According to r2SCAN0, chalcopyrite copper gallium selenide has a Debye temperature of 290 K. Experimentally, it has a Debye temperature of 275 K (chalcopyrite).